{"compound": "La3Pd2Sn4", "space_group": "C2/m", "method": "r²SCAN+SOC", "remark": "doubtful: it includes the strain energy of another functional's geometry", "formation enthalpy [eV per atom]": -0.9}